First-principles data

[r2SCAN] Na2Li2Cu6Mg2As4S13 (I222), (101) surface (remark: may be polar): surface energy = 0.42 J/m²